Calculated properties

At the r2SCAN meta-GGA level, WTaC₂ (C2/m, monoclinic) (+3% [001]/[010] shear strain) shows a mean nearest-neighbor separation of 2.155 Å, a shortest center-to-vertex distance in the C coordination polyhedron of 2.099 Å and a longest C–neighbour distance in the first coordination sphere of 2.317 Å.